triclinic thallium tetrachloroaurate (TlAuCl₄) (P1̄) / r2SCAN+rVV10 / D_calc: 5.53 g/cc / decomposition energy ΔEd (compound minus competing phases): 38 meV per atom / cohesive energy per atom: 2.66 eV atom⁻¹
LiCl3 (C2/m) / r2SCAN+rVV10 / D_calc: 2.19 g/cc / cohesive energy per atom: 2.49 eV atom⁻¹
hexagonal MnBe₂ (P6₃/mmc) / DFT-r2SCAN / D_calc: 4.32 g/cc / decomposition energy ΔEd (compound minus competing phases): 8 meV per atom / cohesive energy per atom: 3.84 eV atom⁻¹ / DOS(EF): 0.14 per eV per atom; vs experimental value: density = 4.494 g/cm³ (X-ray density)
rocksalt manganese(II) oxide (Fm3̄m) / DFT-r2SCAN / D_calc: 5.48 g/cc / cohesive energy per atom: 4.91 eV atom⁻¹; vs experimental value: density = 5.37 g/cm³ (cubic, 298 K), cohesive energy = 219 kcal/mol (six-coordinate structure)